First-principles data

HfSe6TiZr (space group P3m1, No. 156), Lu incorporated on the Zr sublattice (Lu(Zr)), sublattice concentration 1/4 | rev-vdW-DF2 (remark: doubtful: it includes the strain energy of another functional's geometry) | energy of substitution 0.05 eV